Computed values

According to DFT-PBE, ordered Mg₀.₅Hg₁.₅SnSe₄ [C2, #5] (in the unit cell of MgHg₃Ge₂Se₈) has a mean nearest-neighbour distance of 2.598 angstrom and an avg. NN distance at the Sn site (4 neighbors) of 2.571 angstrom.
At the DFT-PBEsol level, ordered Na₀.₅Li₀.₅NbO₃ [R3, #146] (under biaxial strain of -3.6% in the (0001) plane, other dimensions fixed) shows a mean nearest-neighbour distance of 1.923 angstrom, a d_min(Nb–first shell) of 1.869 angstrom and a longest Nb–neighbour distance in the first coordination sphere of 2.078 angstrom.
According to DFT (LDA), cubic calcium fluoride (under biaxial strain of +1% in the (111) plane, other dimensions fixed) has a mean nearest-neighbour distance of 2.311 angstrom, a d_min(Ca–first shell) of 2.311 angstrom and a longest Ca–neighbour distance in the first coordination sphere of 2.325 angstrom.
According to DFT-PBE, a nanosheet of O₆ReW (biaxially strained in plane by +4.8%) has a mean nearest-neighbour distance of 1.844 angstrom, a z_max − z_min of the atomic positions of 6.140 angstrom, a d_min(W–first shell) of 1.690 angstrom and a longest W–neighbour distance in the first coordination sphere of 2.033 angstrom.
According to DFT-PBEsol, CuInO [P2/c, #13] (+4.5% strain along [100], no Poisson relaxation) has a mean nearest-neighbour distance of 1.993 angstrom, a d_min(Cu–first shell) of 1.809 angstrom and a longest Cu–neighbour distance in the first coordination sphere of 1.815 angstrom.
At the DFT-PBEsol level, a sheet of NiTa2S4 (on the lattice of LiTa2S4) shows a mean nearest-neighbour distance of 2.411 angstrom, a z_max − z_min of the atomic positions of 8.881 angstrom and an avg. NN distance at the Ni site (6 neighbors) of 2.339 angstrom.
According to DFT-PBEsol, ordered Cd₀.₅Zn₀.₅Se₀.₅Te₀.₅ [P3m1, #156] (+1.6% strain along [11-20], no Poisson relaxation) has a mean nearest-neighbour distance of 2.550 angstrom, a d_min(Cd–first shell) of 2.651 angstrom and a longest Cd–neighbour distance in the first coordination sphere of 2.817 angstrom.
At the DFT-r2SCAN level, Al₂BInP₄ [P3m1, #156] (+1.5% strain along [0001], no Poisson relaxation) shows a mean nearest-neighbour distance of 2.267 angstrom, a d_min(Al–first shell) of 2.344 angstrom and a longest Al–neighbour distance in the first coordination sphere of 2.408 angstrom.
According to DFT-PBE, a nanosheet of AgBiP₂S₆ has a mean nearest-neighbour distance of 2.185 angstrom, a z_max − z_min of the atomic positions of 3.444 angstrom, a unit-cell parameter a of 6.458 angstrom and an average distance from the S site to its first coordination shell of 2.046 angstrom.
According to DFT-PBE, CGe₃Si₃Sn [Cm, #8] (+1.5% strain along [010], no Poisson relaxation) has a mean nearest-neighbour distance of 2.228 angstrom, a d_min(Sn–first shell) of 2.265 angstrom and a longest Sn–neighbour distance in the first coordination sphere of 2.265 angstrom.
At the DFT-PBEsol level, In₃Na₃P₂ [Pmmm, #47] (in the unit cell of Na₃Li₃P₂) shows a mean nearest-neighbour distance of 2.637 angstrom and an average distance from the In site to its first coordination shell of 2.742 angstrom.
According to DFT-PBEsol, Ga6P3As2Sb [Cm] (+2% biaxial strain in the (010) plane, other dimensions held) has a mean nearest-neighbour distance of 2.426 angstrom, a d_min(P–first shell) of 2.376 angstrom and a longest P–neighbour distance in the first coordination sphere of 2.457 angstrom.
According to DFT-PBE, VOTe [Cmmm] (on the lattice of TaOTe) has a mean nearest-neighbour distance of 2.294 angstrom and an average distance from the V site to its first coordination shell of 2.106 angstrom.
According to DFT-PBEsol, In3PAs2 [I-4m2] (+3% biaxial strain in the (001) plane, other dimensions held) has a mean nearest-neighbour distance of 2.650 angstrom, a d_min(As–first shell) of 2.678 angstrom and a longest As–neighbour distance in the first coordination sphere of 2.679 angstrom.
At the DFT-PBE level, NbO₄Ti [I-4m2, #119] (+1.5% strain along [100], no Poisson relaxation) shows a mean nearest-neighbour distance of 2.012 angstrom, a d_min(Nb–first shell) of 2.006 angstrom and a longest Nb–neighbour distance in the first coordination sphere of 2.045 angstrom.
At the rev-vdW-DF2 level, B₃N₄Sb [Pmm2, #25] (in the unit cell of AlB₃N₄) shows a mean nearest-neighbour distance of 1.489 angstrom and an avg. NN distance at the Sb site (3 neighbors) of 1.822 angstrom.
According to DFT-PBE, AsGaP₂Sb₂ [P3m1, #156] (in the unit cell of In₂GaP₂As) has a mean nearest-neighbour distance of 2.456 angstrom and an avg. NN distance at the Sb site (4 neighbors) of 2.622 angstrom.
According to DFT-PBE, Sr3Au2 [R-3] (+3.38% shear strain between [0001] and [11-20]) has a mean nearest-neighbour distance of 3.214 angstrom, a d_min(Au–first shell) of 3.143 angstrom and a longest Au–neighbour distance in the first coordination sphere of 3.694 angstrom.
According to DFT-PBEsol, a nanosheet of SeTeW (biaxially strained in plane by -2%) has a mean nearest-neighbour distance of 2.582 angstrom, a z_max − z_min of the atomic positions of 3.549 angstrom, a d_min(W–first shell) of 2.525 angstrom and a longest W–neighbour distance in the first coordination sphere of 2.697 angstrom.
According to DFT (LDA), RbTiSSe [Pmm2] (on the lattice of KTiSSe) has a mean nearest-neighbour distance of 2.496 angstrom and an avg. NN distance at the Rb site (4 neighbors) of 3.069 angstrom.
At the DFT-PBE level, HfO₅W [Pc, #7] (+4.5% shear deformation between [010] and [100]) shows a mean nearest-neighbour distance of 1.890 angstrom, a d_min(W–first shell) of 1.789 angstrom and a longest W–neighbour distance in the first coordination sphere of 2.111 angstrom.
At the DFT-r2SCAN level, Ge2Si3 [C2/m] (+2% biaxial strain in the (001) plane, other dimensions held) shows a mean nearest-neighbour distance of 2.398 angstrom, a d_min(Si–first shell) of 2.373 angstrom and a longest Si–neighbour distance in the first coordination sphere of 2.447 angstrom.
At the DFT-PBE level, PdNiGeSi [Pmn21] (+1.5% shear strain between [100] and [010]) shows a mean nearest-neighbour distance of 2.389 angstrom, a d_min(Si–first shell) of 2.352 angstrom and a longest Si–neighbour distance in the first coordination sphere of 2.842 angstrom.
According to DFT-PBEsol, CaPd2 [Fd-3m] (on the lattice of CaNi2) has a mean nearest-neighbour distance of 2.644 angstrom and an avg. NN distance at the Pd site (6 neighbors) of 2.500 angstrom.
According to PBE+D3(BJ), VPtTe4 [P2/m] (+2% biaxial strain in the (001) plane, other dimensions held) has a mean nearest-neighbour distance of 2.707 angstrom, a d_min(V–first shell) of 2.698 angstrom and a longest V–neighbour distance in the first coordination sphere of 2.738 angstrom.
At the DFT (LDA) level, Co2B [I4/mcm] (on the lattice of Mo2B) shows a mean nearest-neighbour distance of 2.312 angstrom and an avg. NN distance at the Co site (15 neighbors) of 2.730 angstrom.
According to DFT-PBE, ordered AlP₀.₅As₀.₅ [P-4m2, #115] (+1.5% shear deformation between [001] and [110]) has a mean nearest-neighbour distance of 2.420 angstrom, a d_min(As–first shell) of 2.458 angstrom and a longest As–neighbour distance in the first coordination sphere of 2.469 angstrom.
According to DFT-PBEsol, a sheet of Pb2SSe (+4% uniaxial strain along a shortest lattice vector, other dimensions held) has a mean nearest-neighbour distance of 2.710 angstrom, a z_max − z_min of the atomic positions of 2.760 angstrom, a d_min(Se–first shell) of 2.765 angstrom and a longest Se–neighbour distance in the first coordination sphere of 3.104 angstrom.
At the DFT-r2SCAN level, GeHf₃O₈ [P-42m, #111] (in the unit cell of Hf₃ZrO₈) shows a mean nearest-neighbour distance of 1.971 angstrom and an avg. NN distance at the Ge site (4 neighbors) of 1.797 angstrom.
According to DFT-PBEsol, O₈Pb₆Si [P6₃mc, #186] (in the unit cell of Sn₆SiO₈) has a mean nearest-neighbour distance of 1.995 angstrom and an avg. NN distance at the Pb site (2 neighbors) of 2.180 angstrom.
At the DFT-r2SCAN level, AsIn₃P₂ [Pmm2, #25] (under biaxial strain of +2% in the (001) plane, other dimensions fixed) shows a mean nearest-neighbour distance of 2.607 angstrom, a d_min(As–first shell) of 2.656 angstrom and a longest As–neighbour distance in the first coordination sphere of 2.667 angstrom.
At the DFT-PBEsol level, NiPd₂PtSi₄ [Pm, #6] (+1.12% shear deformation between [001] and [010]) shows a mean nearest-neighbour distance of 2.373 angstrom, a d_min(Si–first shell) of 2.342 angstrom and a longest Si–neighbour distance in the first coordination sphere of 2.803 angstrom.